{"compound": "Hg4S3Se", "space_group": "P3m1", "system": "on the lattice of Cd4S3Se", "method": "Stillinger-Weber (force field)", "B0 [GPa]": 66}
{"compound": "ordered AlAs0.5Sb0.5", "space_group": "P-4m2", "method": "DFT-PBEsol", "B0 [GPa]": 62}
{"compound": "Hf2Ti2CrC5", "space_group": "R-3m", "method": "PET-OMat-S (machine-learned potential)", "B0 [GPa]": 231}
{"compound": "NbTa2Si6", "space_group": "C2/m", "method": "PET-MAD-S 1.6 (machine-learned potential)", "B0 [GPa]": 153}
{"compound": "Ga7AlSb2As6", "space_group": "R3", "method": "PET-OMAD-S (machine-learned potential)", "B0 [GPa]": 56}
{"compound": "Fe2IrPd", "space_group": "P4/mmm", "method": "MACE-MPA-0 (machine-learned potential)", "remark": "not the ground state", "B0 [GPa]": 167}
{"compound": "Ge4SnC3", "space_group": "P3m1", "method": "GFN1-xTB (tight binding)", "B0 [GPa]": 107}
{"compound": "ScPt3", "space_group": "Pm-3m", "system": "on the lattice of GdPt3", "method": "MACE-MPA-0 (machine-learned potential)", "B0 [GPa]": 122}
{"compound": "TlAlPAs", "space_group": "P3m1", "method": "PET-OMAD-S (machine-learned potential)", "B0 [GPa]": 61}
{"compound": "Pb2Sn2SeTe3", "space_group": "Pmmm", "method": "MACE-MPA-0 (machine-learned potential)", "B0 [GPa]": 39}
{"compound": "Sr2PbTiO6", "space_group": "P4/mmm", "method": "SevenNet-0 (machine-learned potential)", "B0 [GPa]": 130}
{"compound": "Fe4Co3Pd", "space_group": "Cmmm", "method": "EAM (force field)", "B0 [GPa]": 186}